With ωB97M-V//r2SCAN+rVV10, we obtain for the etch step CH3F(g) → CH3 (on 1 O) + F (on 1 Hf) (CH3F breaking its C-F bond) on unmodified (-111) face of monoclinic-phase HfO2 (1.31 nm² cell) (remark: not checked against measurements) an E_a from the adsorbed state of 1.61 eV, a ΔE_TS (relative to the separated reactants) of 0.80 eV and a reverse activation barrier, E_a,rev of 2.91 eV.
Calculations on a Mg atom occupying an In lattice site in zincblende indium phosphide (space group No. 216) (charge -1) with r2SCAN yield an average Bader charge of 4 P atoms 2.5 Å from the defect center of -1.05 e and an average Bader charge of 11 In atoms 4.1 Å from the defect center of 0.82 e.
With LAK with a full core hole on r2SCAN geometries, we obtain for an O atom (neighbours Ga at 1.81 Å (which has 4 O), Ga at 1.83 Å (4 O), In at 2.19 Å (6 O); 1.63 Å from the defect) at an O vacancy (charge +2; the missing O was bonded to 1 In and 3 Ga; nearest metals In at 2.0 Å, Ga at 2.3 Å, Ga at 2.5 Å, Ga at 2.6 Å and Ga at 2.9 Å) in In-Ga-O in the amorphous phase (In:Ga at. ratio 1:1) (remark: such values missed their lab check; a learned potential made the glass) an O K-edge XAS onset shift vs. the same atom in the defect-free structure of 0.04 eV and an O K-edge absorption centroid shift relative to the same atom without the defect of 0.59 eV.
With B2GP-PLYP-D3(BJ)//ωB97X-D3(BJ), we obtain for the gas-phase dissociative ionization e⁻ + Zn(CH2SiMe3)Cl → ZnCl⁺ + CH2SiMe3 + 2 e⁻ (remark: not checked against measurements) an E_th (thermochemical, 0 K) of 12.14 eV.